Calculated properties

Task: estimate the the study of doping limits (r2SCAN, against HSE06's band edges) result for Ag2 Ga3 Mg2 Na1 S8 in P2, no. 3.
Answer: p-type dopability limit above the valence band edge 1.14 eV, n-type doping limit below the CBM 1.12 eV and lower of the n-type and p-type doping limits 1.12 eV

Task: estimate the r2SCAN result for Mn5Rh4Au4Sn in Pmmn (remark: the magnetic order is undecided).
Answer: total magnetic moment per atom 1.63 μB per atom

Task: estimate the r2SCAN result for Bi2 Pt6 Sc1 in I4mm, no. 107.
Answer: density 15.58 g/cm3, energy above the convex hull of competing phases 54 meV atom⁻¹, E_coh 5.32 eV per atom and density of states at the Fermi energy 0.40 per eV per atom

Task: estimate the r2SCAN result for the (10-12) surface plane of As1 Ga1 O6 Si1 in P312, no. 149.
Answer: surface energy 1.25 J m-2

Q: What does r2SCAN+rVV10 give for the (10-14) surface plane of Ag1 Cd1 Pt2 in R-3m, no. 166?
A: The WF is 4.71 eV.

Task: estimate the HSE06+D3 result for TlAuS2 in P42/m.
Answer: formation energy 0.01 eV per atom

Task: estimate the PBEsol result for Pd3Bi2S2 in I213.
Answer: formation energy -0.41 eV per atom

Q: What does r2SCAN+rVV10 give for the (101) surface of CoGaAl2 in P42/mnm (no spin)?
A: The surface energy is 1.79 J m-2.

Q: What does r2SCAN give for Er3WN3 in P4/nmm (remark: 4f moments left out)?
A: The total magnetic moment per atom is 0.00 μB per atom.

Task: estimate the r2SCAN result for Na1 Sb2 Sn2 in C2/m, no. 12.
Answer: total magnetic moment per atom 0.00 μB per atom

Task: estimate the RPBE result for the (10-14) surface plane of N2 Sc1 Ti1 in R-3m, no. 166.
Answer: E_ads(H) from RPBE 0.57 eV

Task: estimate the r2SCAN result for Cr2 O6 Sb1 in P4_2/mnm, no. 136.
Answer: formation energy -2.03 eV per atom

Task: estimate the r2SCAN result for V5S8 (pentavanadium octasulfide) in C2/m, no. 12.
Answer: r2SCAN full-QHA average linear CTE at 300 K 12.7 ppm/K and r²SCAN fraction of the positive part of CTE(300 K) compensated by modes with γ_i < 0 0.00 %

Task: estimate the r2SCAN result for Ga1 Pd1 Y1 in Pnma, no. 62.
Answer: bulk modulus B_0 103 GPa

Q: What does r2SCAN+U give for Ag1 Cu16 La15 O48 in Cm, no. 8?
A: The mean atomic volume is 11.7 Å³ per atom.

Q: What does r2SCAN give for MgPt5Si in P4/mmm?
A: The density is 15.86 g/cm3, the energy above the convex hull of competing phases is 11 meV atom⁻¹, the E_coh is 5.66 eV per atom and the density of states at the Fermi energy is 0.60 per eV per atom.

Task: estimate the r2SCAN result for the (0 1 -1) surface plane of Mo1 N1 Nb3 O27 Y12 in P1, no. 1.
Answer: surface energy 0.91 J m-2

Q: What does r2SCAN give for Hf1 Mo1 Si1 in Pnma, no. 62?
A: The density is 10.18 g/cm3, the energy above the convex hull of competing phases is -63 meV atom⁻¹, the E_coh is 6.29 eV per atom and the density of states at the Fermi energy is 0.38 per eV per atom.

Q: What does r2SCAN give for Ag2 Cu1 O4 P1 in P1, no. 1?
A: The smallest principal value of the conduction-band effective mass tensor is 0.49 m_e, the electron effective mass in the heaviest direction is 2.06 m_e, the energy separation to the next conduction band at the CBM is 3.94 eV, the minimum energy separation to the next conduction band for states near the CBM is 3.56 eV, the energy of the lowest opposite-spin conduction state above the conduction band minimum is 0.00 eV and the m_h* along the lightest direction is 1.83 m_e.

Q: What does HSE06 give for Bi2 Cs4 O5 in Cmcm, no. 63?
A: The calculated energy band gap is 3.53 eV.

Q: What does optB86b-vdW give for Br1 O47 Re1 Ru11 in P1, no. 1?
A: The calculated energy band gap is 2.09 eV.

Q: What does HSE06+D3 give for H1 In1 O1 S1 in Cmc2_1, no. 36?
A: The total magnetic moment per atom is 0.00 μB per atom.

Q: What does r2SCAN+rVV10 give for SrIn2Se2 in R-3m?
A: The calculated energy band gap is 0.85 eV.

Task: estimate the r2SCAN result for La4 Ru1 in I4_1/amd, no. 141.
Answer: bulk modulus B_0 31 GPa

Task: estimate the r2SCAN result for the (0 0 1) surface plane of Ga1 Sb1 Te2 Zr2 in P-4m2, no. 115.
Answer: WF 4.76 eV

Q: What does r2SCAN give for the (3 1 0) surface plane of orthorhombic barium indium oxide (remark: may be polar)?
A: The surface energy is 1.08 J m-2.

Task: estimate the r2SCAN result for Ca1 Sb2 Tl2 in R-3m, no. 166.
Answer: mean atomic volume 34.2 Å³ per atom

Q: What does r2SCAN+U+rVV10 give for the (3 1 0) surface plane of TiO(NO3)2 (titanium oxynitrate) in Cmc2_1, no. 36?
A: The surface energy is 0.18 J m-2.

Q: What does r2SCAN give for Fe6 Ga1 Sb3 in P6_3/m, no. 176?
A: The mean specific surface energy of the Wulff polyhedron is 0.61 J m-2, the equilibrium morphology flatness is 1, the degree of elongation of the equilibrium particle shape is 2.06, the equilibrium crystal shape (ECS) sphericity Ψ is 0.86 and the ΔE_f (5 nm particle) is 0.171 eV per atom.

Task: estimate the HSE06 result for Cs8 I6 Pd1 in P4/mmm, no. 123.
Answer: calculated E_g (direct) 1.39 eV and calculated band gap with SOC 1.17 eV

Task: estimate the r2SCAN result for La1 N6 Re1 Sr1 W1 in R3, no. 146.
Answer: mean atomic volume 13.0 Å³ per atom

Q: What does r2SCAN give for AcZrO2N in Pna21?
A: The energy above the convex hull of competing phases is -28 meV atom⁻¹.